DFT results

Ba2FePbO6 in Fm-3m by PBEsol (remark: not the ground state) -> magnetization M 0.35 μ_B/atom
MoIr2Co in Ama2, uniaxial ε_[100] = +3%, ε⊥ = 0 by r2SCAN -> magnetization M 0.35 μ_B/atom
CuS2C2O6F6 in P-1, -0.5% uniaxial strain along [010] by rev-vdW-DF2 -> magnetization M 0.06 μ_B/atom
MnFeCoPd in I-4m2 by LDA (remark: not the ground state) -> magnetization M 1.11 μ_B/atom
AlCoF6 in R-3 by HSE06 -> magnetization M 0.50 μ_B/atom
TaNb2TiCo8 in P3m1 by AM05 -> magnetization M 0.40 μ_B/atom
CsCl-type uranium monobismuthide by r2SCAN -> magnetization M 1.54 μ_B/atom
LaMnSiN in P4/nmm, -1.2% uniaxial deformation along [001] by LDA -> magnetization M 0.28 μ_B/atom
Mn6S4SeTe in Cm, in the unit cell of Cd6S4SeTe by BEEF-vdW -> magnetization M 2.50 μ_B/atom
MgMnF6 in Fm-3m, 90-degree spiral spin configuration by HSE06 -> magnetization M 0.00 μ_B/atom
Mg2VO3 in Immm, -1% uniaxial strain along [010] by HSE06 -> magnetization M 0.00 μ_B/atom
EuAgTeF in P4/nmm, -3% uniaxial deformation along [110] by PBEsol -> magnetization M 1.75 μ_B/atom